Simulation summary

According to r2SCAN ΔSCF on r2SCAN+rVV10 geometries, a surface Hf atom (bonded to 4 F and 4 O; 2.3 Å below the adsorbate-free surface's top heavy atom) beside intact adsorbed iPrOH on fluorinated monoclinic HfO₂(1̄11) surface (18.3 F/nm²) (surface coverage 0.76 nm⁻²) (remark: its lab check passed, but had no case like this; the surface is metastable, as it has a lower form; its calibration, in a metal, may not carry over; a bond of the surface opens; less sure for a transition metal in a compound) has a Hf 4f7/2 core-level binding energy (CLBE, from the surface's pre-adsorption vacuum level, aligned to one measured peak) of 24.84 eV.